## GaAlP2 (P3m1)
PBE results
effective mass of electrons: 0.32 m_0

## Hf3TiO8 (hafnium titanium oxide) (Immm, orthorhombic), uniaxial [100] strain of +1.5%
PBEsol results
remark: doubtful
effective mass of electrons: 1.48 m_0

## HfZr3O8 (hafnium zirconium oxide) (Pmm2, orthorhombic), [100], [010] shear strain component = +4.5%
PBEsol results
effective mass of electrons: 0.77 m_0

## SrBaF2Br2 (R-3m, rhombohedral), in the unit cell of BaSrF2Cl2
PBEsol results
effective mass of electrons: 0.83 m_0